First-principles data

| crystal | symmetry | case | functional | remark | surface energy per unit area [J m-2] |
|---|---|---|---|---|---|
| CdK2SiTe4(100) surface | I-42m, #121 | film 4.2 angstroms in thickness | PET-OMAD-S (machine-learned potential) | - | 0.2 |
| BaMg5Pt2(010) surface | Immm, #71 | film 4.1 angstroms in thickness | LDA | doubtful: it includes the strain energy of another functional's geometry | 0.9 |
| NbPd3Zn2(110) surface | P4/mmm, #123 | film 6.0 angstroms in thickness | HSEsol | doubtful: it includes the strain energy of another functional's geometry | 1.9 |
| Ag5Cu3(100) surface | C2/m, #12 | film 9.0 angstroms in thickness | PBEsol | - | 1.4 |
| AlY2Zn(110) surface | Fm-3m, #225 | film 5.0 angstroms in thickness | SevenNet-0 (machine-learned potential) | - | 0.8 |
| BiIrSb(100) surface | P21/c, #14 | film 12.2 angstroms in thickness | r2SCAN | - | 0.9 |
| MoSiTa(001) surface | Pnma, #62 | film 8.0 angstroms in thickness | optB86b-vdW | doubtful: it includes the strain energy of another functional's geometry | 2.7 |
| C2HfTa(110) surface | P4/nmm, #129 | film 4.5 angstroms in thickness | MACE-MPA-0 (machine-learned potential) | - | 2.0 |
| Al2AsGaSb2(100) surface | I-4m2, #119 | film 8.5 angstroms in thickness | r2SCAN | - | 0.6 |
| CaF2Sr(10-10) surface | R-3m, #166 | film 11.8 angstroms in thickness | r2SCAN+SOC | doubtful: it includes the strain energy of another functional's geometry | 0.6 |
| CHf2N2Nb(110) surface | I4mm, #107 | film 11.2 angstroms in thickness | r2SCAN | - | 1.6 |
| YbNi2Si2 | I4/mmm | (100) surface, 7.8 Å film | r2SCAN+SOC | doubtful: it includes the strain energy of another functional's geometry | 1.8 |
| Pt2Ta(001) surface | Cmcm, #63 | film 11.8 angstroms in thickness | PET-MAD-S 1.6 (machine-learned potential) | - | 1.9 |
| AlTi(001) surface | I41/amd, #141 | film 8.7 angstroms in thickness | MS-B86bl | doubtful: it includes the strain energy of another functional's geometry | 1.7 |
| CdCu2S3SeSi(010) surface | Cm, #8 | film 11.6 angstroms in thickness | r2SCAN+D3(BJ)-ATM | - | 0.7 |
| FeNi2Pt(100) surface | I4/mmm, #139 | film 5.5 angstroms in thickness | HSE06 | doubtful: it includes the strain energy of another functional's geometry | 2.0 |